Calculated properties

Ir3Te2Se6 in R-3
functional: r2SCAN
density: 9.11 g/cm³
energy above competing phases: 42 meV/atom
cohesive energy: 4.04 eV/atom
states at Fermi level: 0.38 per eV per atom

Ba4AsO2 in R-3m
functional: rev-vdW-DF2
density: 4.85 g/cm³
energy above competing phases: 198 meV/atom
states at Fermi level: 0.21 per eV per atom

CaLa2Cu2Zn4 in Cmmm
functional: PBEsol
density: 6.24 g/cm³
energy above competing phases: 34 meV/atom
states at Fermi level: 0.70 per eV per atom

La2O2(O2) in P-1
functional: r2SCAN
density: 5.21 g/cm³
energy above competing phases: 90 meV/atom
cohesive energy: 6.25 eV/atom

Na2TaW5N8 in P-6m2
functional: r2SCAN
density: 12.39 g/cm³
energy above competing phases: 3 meV/atom
cohesive energy: 6.20 eV/atom
states at Fermi level: 0.23 per eV per atom

ScTiSi in P4/nmm
functional: r2SCAN
density: 3.68 g/cm³
energy above competing phases: -21 meV/atom
states at Fermi level: 0.61 per eV per atom

CuS4O13 in C2/c
functional: r2SCAN+U+rVV10
density: 2.99 g/cm³
energy above competing phases: 6 meV/atom

Ca4Sc7HfZr4AsS23 in P1
functional: r2SCAN+rVV10
density: 3.26 g/cm³
energy above competing phases: 23 meV/atom
cohesive energy: 5.65 eV/atom